Simulation summary

trigonal Au-Ag compound Au<sub>2</sub>Ag<sub>7</sub> (space group P-31m) by PET-OMat-S (machine-learned potential) → elastic constant C44 19.76 GPa, Poisson's ratio (Hill average) 0.395